Calculated properties

According to DFT (r2SCAN), Cd<sub>4</sub>SSe<sub>2</sub>Te (space group Pm, monoclinic) has a computed largest spacing between adjacent energy levels near the Fermi level of 0.936 eV and a computed gap between the highest occupied and lowest unoccupied levels of 0.936 eV.
At the HSEsol level, the Cl<sub>O</sub> defect in normal spinel dimagnesium titanate (x_Cl = 3.12%) shows a computed largest spacing between adjacent energy levels near the Fermi level of 3.566 eV, a computed gap between the highest occupied and lowest unoccupied levels of 2.394 eV, a net spin magnetic moment per cell of 1 μB and a maximum local spin moment of 0.614 μB.
According to PBE0, rutile TiO2 (space group P42/mnm) has a computed largest spacing between adjacent energy levels near the Fermi level of 4.147 eV and a computed gap between the highest occupied and lowest unoccupied levels of 4.147 eV. Measurements on it find a band gap of 3.0 eV (rutile, bulk).
According to r²SCAN+rVV10, Br substituting for S in 2H-WS2 (space group P63/mmc) (1 in 16) has a computed largest spacing between adjacent energy levels near the Fermi level of 0.764 eV and a computed gap between the highest occupied and lowest unoccupied levels of 0.000 eV. Measurements on undoped WS2 (P63/mmc) find a band gap of 1.35 eV (indirect).
At the DFT-PBE level, B<sub>3</sub>N<sub>2</sub>P (space group Cm, monoclinic) shows a computed largest spacing between adjacent energy levels near the Fermi level of 1.076 eV and a computed gap between the highest occupied and lowest unoccupied levels of 1.076 eV.
According to DFT-PBEsol, Na2TaNbO6 (space group R-3) has a computed largest spacing between adjacent energy levels near the Fermi level of 2.232 eV and a computed gap between the highest occupied and lowest unoccupied levels of 2.232 eV.
At the DFT-PBEsol level, Sr2ZrTiO6 (space group I4/m) shows a computed largest spacing between adjacent energy levels near the Fermi level of 2.705 eV and a computed gap between the highest occupied and lowest unoccupied levels of 2.705 eV.
At the HSE06@PBE level, a neutral Sn vacancy in SnS2 (space group I-42d) (30-atom cell) shows a computed largest spacing between adjacent energy levels near the Fermi level of 2.331 eV and a computed gap between the highest occupied and lowest unoccupied levels of 2.331 eV. In experiments on undoped SnS2 (2H, P-3m1), the band gap is 2.2 eV (indirect).